DFT-LDA predicts that FeRu3 (P63/mmc) (remark: doubtful: it includes the strain energy of another functional's geometry) has a formation energy of 0.0 eV per atom.
DFT-LDA predicts that the (100) CaMnSi surface (P4/nmm, #129) (5.8 Å thin film) has a magnetic moment of 0.5 μB per atom.
MACE-MPA-0 (machine-learned potential) gives a neutral Zn-on-In antisite (site 1 of 2) in ZnIn2Se4 (I-4) (35-atom cell, from the pure elements) a formation energy of 0.4 eV.
DFT (PBEsol) predicts that InGaAlAs₃ (P3m1, #156) has a lowest optical phonon at the zone centre (negative if imaginary) of 43.52 cm⁻¹.
r2SCAN meta-GGA gives a neutral N vacancy (site 1 of 2) in β-Nb2N (P-31m) (27-atom cell, Nb-rich) (remark: doubtful: it includes the strain energy of another functional's geometry) a formation energy of 0.4 eV.
DFT (PBE) predicts that the (001) NiFe surface (Cccm, #66) (8.7 Å thin film) has a surface energy of 2.3 J/m².
DFT-LDA predicts that the (111) surface of Co (Fm-3m) (4.0 Å film) has a magnetic moment of 1.6 μB per atom.
HSEsol gives a sheet of 2H-SnS2 (P-3m1) (5 layers) an ionization energy of 7.2 eV. Measurements on SnS2 (P-3m1) find an ionisation energy of 6.54 eV.